With DFT-r2SCAN, we obtain for α-Ga2O3:Hf (R-3c) with Hf_Ga on 3.12% of Ga sites, 1.3×10²¹ cm⁻³ (periodic array of neutral dopants, at the undoped r2SCAN lattice, no spin-orbit coupling) (remark: the same calculation in HSE06 missed its lab check) a free-carrier optical mass for light polarised along c (rigid-band host, equal electron concentration) of 0.454 m₀ and a m_opt,⊥c (undoped host, RBA, matched electron concentration) of 0.431 m₀.

With rev-vdW-DF2, we obtain for the reaction Co(CH2CHCH2)(CO)3(g) + 1/2 CH3OH(g) → Co(s) + 3/2 CH2CCH2(g) + 3/2 CO2(g) + 1/2 HCHO(g) (remark: this method missed its lab check, putting depositions too far uphill) an electronic energy of reaction of 1.57 eV, a ΔG_rxn (200 °C, each gas at 1 bar) of 0.14 eV, a ΔG_rxn (300 °C, each gas at 1 bar) of -0.12 eV and a ΔG_rxn (400 °C, each gas at 1 bar) of -0.37 eV.